First-principles data

r2SCAN, calibrated run on Li₄Fe₃VO₈ in R-3m, #166, element: Fe finished: isomer shift of ⁵⁷Fe = 0.53 mm/s
r2SCAN+rVV10 run on InCl in Cmcm finished: calculated band gap = 1.12 eV